We ran r2SCAN+rVV10 on the reaction SiH2* → SiH* + H* (decomposition of an adsorbed fragment; the group's H moves to a surface Si atom that is bonded to its site) bridging neighbouring atoms of two dimers in one row (Si and Si) on otherwise bare Si(001)-2×1 with one Ge atom in the nearest like top site that isn't bonded to the site (surface cell area 2.36 nm²) (remark: the reference surface relaxed to a lower form) and found that its zero-point correction to the activation barrier is -0.09 eV and its zero-point correction to the reaction energy is -0.01 eV.
When the etch step (*Si)SiH2F + HF(g) + H2O(g) → *SiH + H2O(g) + SiH2F2(g) (HF breaking the last Si-Si back bond, with H2O as the proton's relay) on H-terminated Si(111) (one H per surface Si atom) (1.15 nm² supercell) is calculated with r2SCAN+rVV10, the zero-point correction to the activation barrier (from the adsorbed state) is 0.02 eV, the zero-point correction to the transition-state energy (relative to the separated reactants) is 0.17 eV, the zero-point correction to the co-adsorption energy of both molecules before reaction is 0.16 eV and the zero-point correction to the reaction energy (from the separated reactants to the separated products) is 0.03 eV.
When the ligand transfer O* + CCl4 → O-CCl3* + Cl*, which hands Cl to a top Si atom (originally bonded to 4 O) on amorphous SiO2 with 1.4 free OH per nm² (surface unit cell of 1.45 nm²) is calculated with r2SCAN+rVV10 (remark: one patch of a glass that a learned potential made; the saddle may be that of another motion; the site is in a strained three-membered ring; the surface is metastable, as it has a lower form), the zero-point correction to the activation barrier (from the adsorbed state) is 0.02 eV and the zero-point correction to the transition-state energy (relative to the separated reactants) is 0.04 eV.